Simulation summary

Formula	Symmetry	System	Theory	Result
LaAlSeS	Pm	+0.8% biaxial strain in the (001) plane	HISS	lowest optical phonon frequency at Γ (imaginary shown as negative) 124.3 cm⁻¹
SrMn2F6	No. 162	-	BEEF-vdW	maximum spin magnetic moment on a single atom 4.603 μ_B